Calculated properties

PBEsol+D3(BJ) predicts that Au3In3S3TeSe2 [Cm] (remark: doubtful: it includes the strain energy of another functional's geometry) has an energy of mixing from AuInSTe and AuInSSe in the R3m structure of 2.375 meV/atom.